Q: What does r2SCAN+rVV10 give for the reaction O-[C4H12NSi]* + MoCp2H2 → O-MoH(C5H5)2* + [C4H12NSi]H (MoCp2H2 = bis(cyclopentadienyl)dihydridomolybdenum) at a full inhibitor layer of bis(dimethylamino)dimethylsilane (bound by SiMe2(NMe2)2 + H* → SiC4H12N* + C2H7N; 2.1 per nm²), less one molecule per cell, on a-SiO2 with an OH site density of 4.1 sites/nm² (lateral cell area: 1.45 nm²) (remark: an unconfirmed saddle; one patch of a glass that a learned potential made; the reference layer relaxed to a lower form; the slab has a lower form)?
A: The transition-state Si–H distance (reacting atoms) is 1.52 Å, the transition-state Mo–O distance (reacting atoms) is 2.84 Å, the transition-state Si–O distance (reacting atoms) is 2.94 Å and the transition-state Mo–H distance (reacting atoms) is 2.13 Å.

Task: estimate the r2SCAN+rVV10 result for the reaction SiH3(NiPr2) → SiH2(NiPr2)* + H* (SiH3(NiPr2) = (diisopropylamino)silane) at a full inhibitor layer of butanethiol (bound by BuSH → C4H9S* + ½ H2; 6.1 per nm²), less one molecule per cell, on pristine Cu(111) (lateral cell area: 1.48 nm²).
Answer: transition-state Si–H distance (reacting atoms) 1.93 Å, transition-state Si–Cu distance (reacting atoms) 2.30 Å and transition-state H–Cu distance (reacting atoms) 1.61 Å

Task: estimate the r2SCAN+rVV10 result for the reaction SiH3(NiPr2) → SiH2(NiPr2)* + H* (SiH3(NiPr2) = (diisopropylamino)silane) at a full inhibitor layer of aniline (bound by aniline → C6H6N* + ½ H2; 2.6 per nm²) on pristine Mo(110) (lateral cell area: 1.54 nm²).
Answer: transition-state Si–H distance (reacting atoms) 2.52 Å and transition-state H–Mo distance (reacting atoms) 1.84 Å

Task: estimate the r2SCAN+rVV10 result for the reaction SiH2(NEt2)2 → SiH(NEt2)2* + H* (SiH2(NEt2)2 = bis(diethylamino)silane) at a full inhibitor layer of (dimethylamino)trimethylsilane (bound by SiMe3(NMe2) → SiC5H14N* + ½ H2; 2.0 per nm²), less one molecule per cell, on bare W(110) (1.48 nm² cell).
Answer: transition-state Si–H distance (reacting atoms) 2.01 Å and transition-state H–W distance (reacting atoms) 1.80 Å